Calculated properties

r2SCAN run on Si-alloyed polar Pca2₁ Hf0.75Zr0.25O2 with Si on 6.25% of cation sites, mechanically free, single Hf23Zr7Si2O64 SQS, monodomain, long axis as 1, polarization as 3, sign of P taken from the fluorite reference (remark: not checked against measurements) finished: elastic constant C11 = 249 GPa, elastic constant C22 = 387 GPa, elastic constant C33 = 364 GPa, elastic constant C23 = 134 GPa, elastic constant C13 = 55 GPa, elastic constant C12 = 112 GPa
HSE06 run on vacant O site near the junction of Al2O3 with the (001) surface of Ge, Al2O3/Ge(001) interface 1 (upper Ge face), 0.4 Å into the a-Al2O3, site coordinated by 1 Al and 2 Ge (remark: one site in one model; the carrier is trapped on other atoms nearby; its rebonding leaves an atom further out short of a bond) finished: net spin moment (charge state -2) = 0.00 μB, shortest distance across the vacancy, Ge-Al (charge state -2) = 3.22 Å
PBEsol on r²SCAN geometries run on extra Sn atom in H-free amorphous silicon oxycarbide with 9% C, Fermi energy at midgap (remark: not checked against measurements; the glass is a bond-switching model; no lower charge was tried) finished: most stable charge state = 0.00 e
RPBE//rev-vdW-DF2 run on Al(C2H5)3(ads) on (Al,Co)-terminated CoAl(110) with PF3(ads) already present at 2.2 nm⁻², surface cell area 0.91 nm² (remark: the same calculation in rev-vdW-DF2 missed its lab check on clean surfaces; an adsorbed state may be short-lived; it may split as it lands) finished: adsorption energy (negative if bound) = 0.84 eV, change in adsorption energy from the clean surface (positive if weaker) = 1.08 eV
RPBE//rev-vdW-DF2 run on reaction Ni(dmap)2* → Ni(CH3N(CH3)CH2C(CH3)O)(dmap)* + H* on Ni/Si-terminated NiSi(111) precovered with 1.3 dmap per nm², 1.54 nm² cell, dmap: 1-dimethylamino-2-propoxide (remark: the barrier may be far too high, as the path may not begin at the reactant's lowest pose; the clean surface was searched harder than the layer) finished: energy of the transition state less that on the clean surface, both relative to the gas = 0.67 eV
r2SCAN run on amorphous In-Zn mixed oxide with a molar In-to-Zn ratio of 1:5, O atom (bonded to 2 In and 2 Zn; 3.99 Å from the defect) at an O vacancy (charge 0; the missing O was bonded to 1 In and 3 Zn; nearest metals Zn at 1.7 Å, Zn at 1.9 Å, Zn at 2.0 Å, In at 2.6 Å and Zn at 3.1 Å) (remark: such values missed their lab check; a learned potential made the glass; it may ionize in a larger cell) finished: quadrupole coupling C_Q of ¹⁷O = -2.62 MHz, field-gradient asymmetry η = 0.52
r2SCAN run on cubic Nb (Im-3m, no. 229), vacancy-mediated migration of La, substitutional on the Nb site, paired with V_Nb (remark: not checked against measurements) finished: migration barrier (in all three dimensions) = 1.50 eV, top of the highest hop in which the guest moves (above the lowest guest-vacancy pair) = 1.50 eV, solute-vacancy binding energy (positive if they attract) = 1.38 eV
r2SCAN run on TaSi2 (P6222), free-standing 0.59 nm diameter [2-1-10] nanowire, 9 atoms per repeat, as Ta3Si6, 300 K, current along the wire (remark: not checked against measurements; partly reconstructed from the ideal cut; very sensitive to the Fermi level) finished: ballistic conductance (Fermi level shifted by -0.2 eV) = 2.67 G₀, ballistic conductance (Fermi level shifted by -0.1 eV) = 1.72 G₀, ballistic conductance (Fermi level shifted by +0.1 eV) = 1.00 G₀, ballistic conductance (Fermi level shifted by +0.2 eV) = 1.05 G₀